Simulation summary

DFT (LDA) predicts that HfSi$_7$C$_8$ (#156) has a lowest ω$_{opt}$(Γ) (< 0 if imaginary) of -42.07 cm⁻¹, a mean clamped-ion dielectric constant of 8.738 and a mean long-wavelength refractive index of 2.956.

PET-MAD-S 1.6 (machine-learned potential) gives a nanosheet of InGaS$_2$ (in-plane ε$_{xx}$ = ε$_{yy}$ = -2%) a lowest ω$_{opt}$(Γ) (< 0 if imaginary) of 54.11 cm⁻¹.

DFT-PBE gives Ge$_3$Si$_3$N$_8$ (#9) ((100) biaxial strain, ε = -1%) an average volume per atom of 11.6 Å^3/atom.

DFT-r2SCAN gives ZrSnGe$_4$Si$_2$O$_{16}$ (#8) (uniaxial strain ∥ [001]: -2.4%) a directionally averaged hole effective mass (harmonic mean) of 1.495 m₀, a strain energy per atom of 5.933 meV atom⁻¹ and a stress along the uniaxial loading direction (positive for tension) of -7.682 GPa.